Calculated properties

* H–Si(110) (one Si–H bond per top-layer atom), O atom (in OH; bonded to H, and to Si of the surface; donating an H bond to O; one of 2 alike) of reacted H2O2 (split into 2 × OH (on Si)), adsorption density 0.80 nm⁻²: HSE06 ΔSCF on r2SCAN+rVV10 geometries (remark: other products may be lower) O 1s BE (vs. E$_{vac}$ of the adsorbate-free surface, one-point calibration to experiment) 536.34 eV
* Ge(100)-(2×1), with one H on each dimer atom, ordered monolayer of the alkene C9H10 (Ge-H* + R-CH=CH2 → Ge-CH2CH2R*, R = benzyl), 3.13 molecules per nm², 2 per cell: optB88-vdW on rev-vdW-DF2 geometries (remark: not checked against measurements) energy of reaction per attached molecule starting from the unfunctionalised substrate and the gas (negative if downhill) -1.90 eV
* zinc-blende SiC, Au dopant on a Si site, 3C polytype, charge +1, spin 1, about C1 symmetry, nucleus: Si with 4 C at 1.87 to 1.88 Å, 1.87 Å from the atom with the most spin: PBEsol on HSE06 geometries (remark: the ground state is unsure) site spin magnetisation (Voronoi-cell integration) 0.015 electrons
* TiSi$_{2}$ (space group Fddd), random substitution of titanium by magnesium, Ti-site fraction 36%, overall site fraction 11.9/100, no phonons, direction-averaged: PBEsol + Kubo-Greenwood electrical resistivity in the T → 0 limit 107 μΩ-cm, ratio of residual resistivity ρ$_{0}$ to defect content 9.0 μΩ cm per % of sites
* bare Cu2O(111), Si atom (in Cl4Si2; bonded to 2 Cl and Si, and to O of the surface; one of 2 alike) of reacted Si2Cl6 (split into Cl4Si2 (on Cu and O) and 2 × Cl (on Cu)), coverage 0.81 per nm²: PBEsol ΔSCF on r2SCAN+rVV10 geometries (remark: not checked against measurements; another termination may be more stable; the surface is metastable, as it has a lower form; other products may be lower; less sure, as electrons probably drifted into a level that the hole pulls down) chemical shift ΔE$_{b}$ of the silicon 2p3/2 binding energy relative to silicon bonded to 3 chlorine atoms and to silicon in Si$_{2}$Cl$_{6}$ vapour -2.04 eV
* the reaction H2O2* → OOH* + H* on Rh(111) precovered with 1.9 (EtCp) per nm², 1.57 nm² cell: RPBE//rev-vdW-DF2 (remark: a reactant or product has no intact minimum) activation barrier relative to the adsorbed reactant 0.72 eV
* non-crystalline In-Zn oxide of metal composition In:Zn = 1:1, In atom (neighbours O at 2.13, 2.14, 2.19, 2.23 and 2.29 Å; H at 1.95 Å; nearest metal Zn at 3.12 Å; 1.94 Å from the defect) at an O vacancy holding two H (charge 0; as two H on metals; the missing O was bonded to 3 In; nearest metals In at 1.9 Å, In at 2.3 Å, In at 2.4 Å, Zn at 3.2 Å and Zn at 3.3 Å): r²SCAN (remark: such values missed their lab check, which had only other elements; a learned potential made the glass; includes a lasting rearrangement of the glass) ¹¹⁵In C_Q 167 MHz, EFG asymmetry parameter η 0.17
* theta-Al$_{2}$O$_{3}$, F dopant on an O site adjacent to a F dopant on an O site, charge +1, spin 1/2, on the O site with 3 Al at a mean 1.83 Å and the O site with 3 Al at a mean 1.79 Å, about C1 symmetry, nucleus: O with 3 Al at 1.76 to 1.88 Å, 3.07 Å from the atom with the most spin: HSE (remark: this charge is never the stable one) ¹⁷O A$_{iso}$ -32.3 MHz, anisotropic ¹⁷O hyperfine coupling constant b (A∥ = a + 2b) -4.29 MHz, ¹⁷O nuclear quadrupole coupling e²Qq/h 3.10 MHz, EFG asymmetry parameter η 0.23, site spin magnetisation (Voronoi-cell integration) 0.046 electrons, s-orbital spin population in the atom's PAW sphere 0.004 electrons